DFT results

r2SCAN+U gives CoCa2O4 (space group Cmce) a mean atomic volume of 11 Å^3/atom.

GGA-PBE gives B33 ZrNi (space group Cmcm) a crystallographic density D_x of 7.41 g/cm3, a decomposition energy (negative if stable) of -53 meV atom⁻¹, a cohesive energy (E_coh) of 5.95 eV/atom and a DOS at the Fermi level of 0.63 per eV per atom. In experiments on ZrNi (Cmcm), the cohesive energy is 5.88 eV per atom (B33 (CrB type)).